When an a-SiO₂/mostly crystalline HfO₂ interface with a 75/25 Y/La mixed-oxide layer is calculated with r2SCAN with HSE06's opening (remark: a learned potential made the glass), the calculated slab band gap is 4.962 eV. When an a-SiO₂/mostly crystalline HfO₂ interface with a 50/50 Mg/Ti mixed-oxide layer is calculated with r2SCAN with HSE06's opening (remark: a learned potential made the glass), the calculated slab band gap is 4.166 eV. We ran r2SCAN with HSE06's opening on an a-SiO₂/mostly crystalline HfO₂ interface with a 75/25 La/Sm mixed-oxide layer (remark: a learned potential made the glass; 4f levels left out) and found that its calculated slab band gap is 5.026 eV. When an a-SiO₂/mostly crystalline HfO₂ interface with a 50/50 Pr/W mixed-oxide layer is calculated with r2SCAN with HSE06's opening (remark: a learned potential made the glass; 4f levels left out), the calculated slab band gap is 4.054 eV.